Calculated properties

formula & symmetry & case & theory & remark & result \\
\hline
hcp platinum & P6$_3$/mmc & - & GGA-PBEsol & doubtful & electronic DOS in a window of about ±0.2 eV centered on the Fermi energy 1.858 states/eV per atom \\
Mg3Ag2P2Te & P4/mmm & - & SCAN & - & electronic DOS in a window of about ±0.2 eV centered on the Fermi energy 0.406 states/eV per atom \\
ZnSbP & P3m1 & - & TM & - & electronic DOS in a window of about ±0.2 eV centered on the Fermi energy 0.347 states/eV per atom; mean carrier speed at the Fermi energy 9.245 10⁵ m/s \\
TaW$_2$Se$_4$Te$_2$ & P3m1 & - & LDA & - & electronic DOS in a window of about ±0.2 eV centered on the Fermi energy 0.535 states/eV per atom \\
ScGdSi & I4/mmm & - & rMS-RPBEl & - & electronic DOS in a window of about ±0.2 eV centered on the Fermi energy 0.519 states/eV per atom; spin polarization near E$_F$ 47.77 %; largest on-site spin moment 7.081 μB \\
NiAs-type SnIr & - & at 3 GPa & sX-LDA & - & electronic DOS in a window of about ±0.2 eV centered on the Fermi energy 0.295 states/eV per atom; mean carrier speed at the Fermi energy 9.809 10⁵ m/s \\
Cu$_3$AsTe$_4$ & I$\bar{4}$2m & +3% shear strain between [110] and [001] & BEEF-vdW & - & electronic DOS in a window of about ±0.2 eV centered on the Fermi energy 0.382 states/eV per atom \\
Ti$_2$HfC$_2$ & P3m1 & - & r²SCAN-L & - & electronic DOS in a window of about ±0.2 eV centered on the Fermi energy 0.391 states/eV per atom \\
PtFe$_2$ & Fd$\bar{3}$m & spins up-up-down-down & r²SCAN & - & electronic DOS in a window of about ±0.2 eV centered on the Fermi energy 0.814 states/eV per atom; largest on-site spin moment 2.764 μB \\
Fe2WCSn & P4/mmm & +2% biaxial strain in the (001) plane, other dimensions held & r²SCAN+rVV10 & - & electronic DOS in a window of about ±0.2 eV centered on the Fermi energy 0.554 states/eV per atom; spin polarization near E$_F$ -74.73 %; largest on-site spin moment 2.294 μB; local orbital moment on the most magnetic species 0.087 μB; strain energy 15.19 meV/atom; average in-plane normal stress (+ tensile, − compressive) 8.734 GPa \\
SrMgPd2Zn & I-4m2 & - & TM & - & electronic DOS in a window of about ±0.2 eV centered on the Fermi energy 0.369 states/eV per atom \\
NiAlPt & P3m1 & - & GGA-PBEsol & - & electronic DOS in a window of about ±0.2 eV centered on the Fermi energy 0.769 states/eV per atom \\